At the HSE06 level, tetragonal CsKCuBrCl6 (No. 119) (remark: doubtful: the cell and its end members may not have kept one structure) shows a formation energy referenced to the I4/mmm phases of Cs2CuBrCl6 and K2CuBrCl6 of 1.505 meV per atom.